Computed values

Crystal	Space group	System	Theory	Remark	Result
Dion–Jacobson layered perovskite CsBa2Ta3O10	-	interstitial Ta (Ta_i)	r²SCAN with HSE06 band edges	further charges may be stable	no. of unpaired electrons for defect charge +5 0.00; no. of unpaired electrons for defect charge +4 1
tetragonal Sc4In2O (101) surface	No. 139	ScO-terminated, with Sc beneath	r2SCAN	-	work function Φ 2.51 eV
orthorhombic Ga5As3S3	No. 25	S monovacancy (VS), crystallographic site 1b, atomic coordinates (0, 0.5, 0.8)	r²SCAN with HSE06 band edges	-	300 K emission peak width (FWHM) for capture of a VBM hole by the -1 charge state 0.25 eV
4H-ZnS	P63mc	interstitial Zn, in the growth that favours it most	r²SCAN with HSE06 band edges	further charges may be stable	defect formation energy at the valence band maximum (q = +2) -1.25 eV; defect formation energy at the valence band maximum (q = +1) 1.01 eV; defect formation energy at the valence band maximum (q = 0) 3.40 eV
tetragonal RhIr3 (101) surface	No. 139	terminated by a half layer of Rh, with Ir beneath	r2SCAN	-	surface relaxation Δz of the outer Rh atoms (relative to the slab center, outward positive) -0.19 angstrom
tetragonal Y2MnO4(AsO4)	No. 119	(100) surface plane, terminated by 2 O, with Y2MnO4As beneath, from the bulk band edges	r²SCAN+U	-	electron affinity 5.20 eV
monoclinic Ge3SeS2 (10-2) surface	No. 11	Ge-terminated, with GeS beneath, from the bulk band edges	r²SCAN+rVV10	-	electron affinity 3.94 eV
zincblende BeSe	-	As dopant on a Se site (AsSe)	r²SCAN with HSE06 band edges	further charges may be stable	no. of unpaired electrons for defect charge 0 1; no. of unpaired electrons for defect charge -1 0.00
orthorhombic Ba2PdS3 (011) surface	No. 71	terminated by a half layer of S, with Pd beneath and, on the other side, terminated by a half layer of S, with Ba beneath	r²SCAN+rVV10	-	average surface energy of the two slab faces 0.80 J m-2; mean direction-averaged surface stress (tensile positive) -0.8 N/m
orthorhombic Cd3Zn2TeSe4 (152) surface	No. 44	Cd2Se-terminated, with CdZn2TeSe3 beneath, from the bulk band edges	HSE06	-	ionization potential 5.58 eV
SnB2S4	P21/c	(100) surface, ending in S over Sn, from the bulk band edges	HSE06	-	ionization potential 6.06 eV
Zn3BeTe4	P-43m	interstitial Zn	HSE06	further charges may be stable	charge-state transition level (2+/+) referenced to the VBM 1.17 eV; charge-state transition level (2+/+) under the CBM 1.61 eV; charge-state transition level (+/0) referenced to the VBM 1.37 eV; charge-state transition level (+/0) under the CBM 1.41 eV; charge-state transition level (0/2−) referenced to the VBM 2.67 eV; charge-state transition level (0/2−) under the CBM 0.11 eV